[r2SCAN+rVV10 and r2SCAN] 3R-MoSeS: elastic constant C11 = 209 GPa, elastic constant C12 = 53.6 GPa, elastic constant C13 = 14.3 GPa, elastic constant C33 = 45.3 GPa, elastic constant C44 = 15.1 GPa, elastic constant C14 = 3.6 GPa
[r2SCAN with spin–orbit coupling] PrKTe2 [R-3m], conduction electrons: peak relaxation-time-normalized power factor at 300 K = 12 ×10¹⁰ W/(m K² s), peak relaxation-time-normalized power factor at 600 K = 35 ×10¹⁰ W/(m K² s), peak relaxation-time-normalized power factor at 900 K = 61 ×10¹⁰ W/(m K² s)
[r2SCAN meta-GGA] MnZn2CuSe4 [I-42m]: F_vib including zero-point energy at 50 K = 27 meV/atom, F_vib including zero-point energy at 100 K = 22 meV/atom, F_vib including zero-point energy at 200 K = -1 meV/atom, F_vib including zero-point energy at 298 K = -34 meV/atom, F_vib including zero-point energy at 600 K = -180 meV/atom, F_vib including zero-point energy at 1000 K = -433 meV/atom
[r2SCAN meta-GGA] SnAuLa [F-43m], at 600 K: cubic anharmonic force as a percentage of the harmonic force at classical thermal displacements = 23, percentage contribution of four-phonon processes to the scattering of heat-carrying phonons = 23, Wigner coherence term as a percentage of total κL = 6
[HSE06 with spin–orbit coupling] rhombohedral As, hole carriers: peak relaxation-time-normalized power factor at 300 K = 1.3 ×10¹⁰ W/(m K² s), peak relaxation-time-normalized power factor at 600 K = 5.6 ×10¹⁰ W/(m K² s), peak relaxation-time-normalized power factor at 900 K = 13 ×10¹⁰ W/(m K² s)
[r2SCAN meta-GGA] ZnMgSeS [P3m1] (remark: signs depend on the cell's orientation): electronic contribution to the Pockels coefficient r22 = 0.95 pm/V, electronic contribution to the Pockels coefficient r13 = 0.53 pm/V, electronic contribution to the Pockels coefficient r51 = 0.53 pm/V, electronic contribution to the Pockels coefficient r33 = -0.64 pm/V
[r2SCAN with spin–orbit coupling] ZnCaSbF [P4/nmm], hole carriers (remark: The undoped crystal's own electrons and holes change the coefficient by 10 μV/K or more up to 10¹⁹ per cm³ at 600 K and up to 10¹⁹ at 900 K, and the second set's often at heavier doping and lower temperature too. Those values, of which some even have their sign reversed, hang on the gap, and on giving electrons and holes the same relaxation time. r2SCAN usually makes a gap too narrow. HSE06 gives these bands a gap of 0.76 eV): thermoelectric power at 600 K and a carrier density of 1e+18 cm⁻³ = 78 μV/K, thermoelectric power at 600 K and a carrier density of 1e+19 cm⁻³ = 407 μV/K, thermoelectric power at 600 K and a carrier density of 1e+20 cm⁻³ = 256 μV/K, thermoelectric power at 600 K and a carrier density of 1e+21 cm⁻³ = 97 μV/K
[r2SCAN meta-GGA] Zn2InSbO6 [R3]: mean force-constant self-term for Zn = 148 N/m, mean force-constant self-term for In = 266 N/m, mean force-constant self-term for Sb = 561 N/m, mean force-constant self-term for O = 214 N/m